First-principles data

According to r²SCAN+rVV10, the 16-formula-unit anatase TiO₂ cell containing 1 Er_Ti and 1 F_O (most favorable arrangement found, cell and ions relaxed, space group Pm, axes referred to ideal anatase, a ≤ b) (remark: not checked against measurements) has a lattice parameter along the a axis of 3.780 angstrom, a unit-cell edge length b of 3.800 angstrom, a unit cell parameter c of 9.737 angstrom, a volume per f.u. of 34.96 Å3 and a maximum angular distortion of the unit cell from 90° of 0.1 degrees.
According to r²SCAN, layered hexagonal (held flat) AlN with Sr on 12.5% of the cation sites and Ti on 12.5% of the cation sites (stress-free, one quasi-random Al36Sr6Ti6N48 cell) (remark: not checked against measurements) has a cell parameter a of 3.486 angstrom and a c lattice parameter of 4.236 angstrom.